First-principles data

According to rev-vdW-DF2, CH3C on the silicon-terminated IrSi(011) surface, Miller index referred to axes b < a < c has a q_Bader(ads) of -0.09 e, a ΔΦ_ads at an area of 1.57 nm² per adsorbate of -0.41 eV and a highest-frequency harmonic mode of the adsorbate of 3011 cm⁻¹.
According to r2SCAN+rVV10, the polar Pca2₁ phase of Hf0.5Zr0.5O2 with 6.25 cat.% Ga and compensating vacancies on 1.56% of O sites ((001) film at -3% biaxial strain, one quasi-random Hf15Zr15Ga2O63 cell, lowest unconstrained path found for polarization reversal in 32 formula units) (remark: not checked against measurements; the path passes a structure below both polar states) has a ΔE_sw (switching barrier) of 27.4 meV per formula unit.